Computed values

## HfTiAg (I4mm)
MACE-MPA-0 (machine-learned potential) results
volume: 19 Å3/atom